DFT results

When the (210) surface of (BF3)(PF3) (space group P213) is calculated with r2SCAN+rVV10, the γ_surf is 0.03 J m-2.
We ran r2SCAN+U on MgThV2O8 (space group P21) and found that its modulus of elasticity in shear is 38 GPa and its modulus of elasticity in tension is 99 GPa.
When cadmium silicon phosphide (space group Pna21) is calculated with r²SCAN, the net spin moment is 0.00 μB per atom.
When the (0001) surface of Ga5Al7O16 (space group P63/mmc) is calculated with r²SCAN, the γ_surf is 0.85 J m-2.